Calculated properties

Calculations on AlH3 adsorbed on Al/Cu-terminated θ-CuAl2(101) with r²SCAN+rVV10//rev-vdW-DF2 (remark: the same calculation in rev-vdW-DF2 missed its lab check on binding energies) yield a harmonic free energy of adsorption at 10 Pa (200 °C) of -0.59 eV, a harmonic free energy of adsorption at 10 Pa (300 °C) of -0.35 eV and a harmonic free energy of adsorption at 10 Pa (400 °C) of -0.10 eV.